{"compound": "monoclinic BaSr3Cu2", "space_group": "C2/m", "method": "HISS", "DOS near E_F (about ±0.4 eV) [states/eV per atom]": 0.713}
{"compound": "YIr2Si2", "space_group": "Cmme", "system": "Zr substituting for Y, 1 in 6", "method": "LAK", "DOS near E_F (about ±0.4 eV) [states/eV per atom]": 0.405}
{"compound": "tetragonal La2Ir3AgSb4", "space_group": "P-4m2", "system": "Ir-site Pt (4-fold site), 1 in 12", "method": "HSE06 hybrid DFT", "DOS near E_F (about ±0.4 eV) [states/eV per atom]": 0.333}
{"compound": "YMnRuC2", "space_group": "I-4m2", "method": "GGA-PBEsol", "DOS near E_F (about ±0.4 eV) [states/eV per atom]": 0.629, "spin polarization P close to the Fermi level [%]": -12.79, "maximum local spin moment [μB]": 0.522}
{"compound": "tetragonal Rh4Ag5", "space_group": "I4/mmm", "method": "r2SCAN+rVV10", "DOS near E_F (about ±0.4 eV) [states/eV per atom]": 1.174}
{"compound": "SnSeTe", "space_group": "Pnma", "system": "Sb substituting for Sn, 1 in 8", "method": "MS2", "DOS near E_F (about ±0.4 eV) [states/eV per atom]": 0.278}
{"compound": "Pd12GaSb3", "space_group": "P4/mmm", "method": "r2SCAN meta-GGA", "DOS near E_F (about ±0.4 eV) [states/eV per atom]": 0.446}
{"compound": "tetragonal Hf3TiMo8", "space_group": "P-4m2", "method": "GGA-PBEsol", "DOS near E_F (about ±0.4 eV) [states/eV per atom]": 0.615}
{"compound": "Hf2Zr2NbS10", "space_group": "P-3m1", "system": "neutral S vacancy (site 3 of 5), 45-atom cell", "method": "r2SCAN+D3(BJ)", "DOS near E_F (about ±0.4 eV) [states/eV per atom]": 0.363}
{"compound": "monoclinic Ge3Bi2S6", "space_group": "Cm", "method": "DFT-LDA", "DOS near E_F (about ±0.4 eV) [states/eV per atom]": 0.201}
{"compound": "AuCu4Sn3", "space_group": "Pmm2", "system": "Ag substituting for Au, 1 in 4", "method": "HSE06 hybrid DFT", "DOS near E_F (about ±0.4 eV) [states/eV per atom]": 0.315}
{"compound": "RuAl6", "space_group": "Cmcm", "method": "BEEF-vdW", "DOS near E_F (about ±0.4 eV) [states/eV per atom]": 0.282}